Computed values

Compound	Space group	Functional	Stiffness matrix element C45 [GPa]	Stiffness matrix element C46 [GPa]	Stiffness matrix element C56 [GPa]
triclinic Sn₃P₄O₁₄	#2	r2SCAN+rVV10	5.8	0.6	-1.8